Computed values

H2Cd2O2BrCl (P3m1), (11-20) surface, 5.5 Å film by GGA-PBEsol => ionization energy 6.88 eV
indium(III) antimonide, (110) face, 11.5 Å film by HSE03 => ionization energy 4.80 eV; vs experimental value: ionisation energy = 4.77 eV (single crystal, (110) face, 300 K, p-type, 5e14 cm-3, photoelectric emission)
WMo2Si6 (Immm), (010) surface, 7.8 Å film by PW91 (remark: doubtful: it includes the strain energy of another functional's geometry) => surface energy 2.29 J m⁻²
copper gallium ditelluride (R$\bar{3}$m), (11$\bar{2}$0) face, 8.1 Å film by GGA-PBE => ⟨d$_{NN}$⟩ 2.670 angstrom, slab thickness between the outermost nuclei 6.221 angstrom, shortest interatomic distance 2.618 angstrom
InSc$_{2}$BN$_{4}$ (Cm), (010) face, 5.2 Å film by r²SCAN (remark: doubtful: the cells may differ in a second way, such as a distortion that only some of them made, so their differences needn't come from the stated change) => ionization energy 4.02 eV
ordered Ta$_{0.5}$Nb$_{0.5}$C (P$\bar{6}$m2), (11$\bar{2}$0) face, 5.5 Å film by r²SCAN => calculated band-gap energy 0.00 eV
LuN (Fm-3m), (001) surface, 11.9 Å film by WC => calculated band-gap energy 0.00 eV; vs experimental value: bulk LuN (rock-salt, Fm-3m): band gap = 1.6 eV
Zr$_{2}$SnPtS$_{8}$ (zirconium tin platinum sulfide) (C2/m) by PET-MAD-S 1.6 (machine-learned potential) => K$_{0}$ 44 GPa